Crystal & Symmetry & System & Theory & Result \\
\hline
ZrNbNiSi2 & C2/m & (001) surface, 8.2 Å film & DFT (r2SCAN) & density of states within about 0.2 eV of the Fermi level 0.464 states/eV per atom \\
FeNi & - & (110) film, t$_{film}$ ≈ 9 Å, surface ∥ parent {100}_cubic, outermost Fe → Co & vdW-DF-cx & net magnetic moment 1.47 μB per atom \\
HfS$_2$ & - & titanium-on-hafnium substitution ($\mathrm{Ti_{Hf}}$) in a sheet, dopant: Ti, 25% & DFT (r2SCAN) & electron affinity 5.51 eV \\
MgNbPt$_2$ & P4/mmm, tetragonal & - & PET-OMat-S (machine-learned potential) & elastic constant C44 108.8 GPa; Poisson's ratio (Hill average) 0.272; longitudinal speed of sound in a polycrystal 4.564 km/s; transverse speed of sound in a polycrystal 2.556 km/s; elastic Debye temperature 335.0 K \\